Crystal; Symmetry; Method; Mean Bader basin volume (Li) [Å³]; Mean Bader basin volume (Ac) [Å³]; Mean Bader basin volume (Pu) [Å³]; Mean Bader basin volume (O) [Å³]
LiAcPuO6; P312, trigonal; DFT (r2SCAN); 3.0; 22.8; 12.3; 15.7